First-principles data

| formula | case | method | remark | ¹¹⁵In NQCC (C_Q) [MHz] | η (EFG) |
|---|---|---|---|---|---|
| amorphous InGaZnO4 (cooled at 270 K/ps) | In atom (bonded to 5 O; 3.60 Å from the defect) at an O vacancy (charge +2; the missing O was bonded to 1 In, 1 Ga and 2 Zn; nearest metals In at 2.4 Å, Zn at 2.4 Å, Ga at 2.6 Å, Zn at 3.0 Å and Zn at 3.2 Å) | r2SCAN meta-GGA | such values missed their lab check, which had only other elements; a learned potential made the glass; the sign means little, as η is near 1 | -207 | 1 |